Simulation summary

compound & symmetry & case & functional & displacement of Gd from the lattice site [Å] \\
\hline
ZnInGaO4 & R3m & Gd on Ga's site, ordered model, neutral & DFT-r2SCAN & 0.05 \\